Simulation summary

t-Hf0.5Zr0.5O2 (112) slab in vacuum (P42/nmc, 8 cation layers), indexed using lattice parameters 3.6, 3.6 and 5.2 Å, Hf planes alternating with Zr planes, 1 exchange(s) of type O → 2 Cl per 37 Å² on each of the two surfaces by LDA on r²SCAN+rVV10 geometries (remark: not checked against measurements; the film left that phase as it relaxed, and what it became depends on the search) => area-normalized excess energy ΔE/2A (average of both faces, relative to the crystal and free HCl and H2O at 0 K) 0.496 J m⁻², E − E_ref (ref.: bulk monoclinic P21/c with isolated HCl and H2O at 0 K) 226.6 meV per cation, abs(E_vac(top face) − E_vac(bottom face)) 0.00 eV